Simulation summary

compound; case; theory; remark; bond length d(O-Si) [angstrom]; O–V bond length to the adsorbate [angstrom]
α-cristobalite SiO2(101) with 4.9 single silanols per nm²; "surface O atom (bonded to Si, and to V of the adsorbate; 0.3 Å below the adsorbate-free surface's top heavy atom) beside the adsorbed product of the step O-VO(OiPr)2* + H2O → O-V(OH)2(OiPr)2* (earlier: VO(OiPr)3 binds at O-H and loses OiPr as iPrOH), coverage 0.61 per nm²"; r2SCAN+rVV10; the product may have lower forms; 1.62; 1.83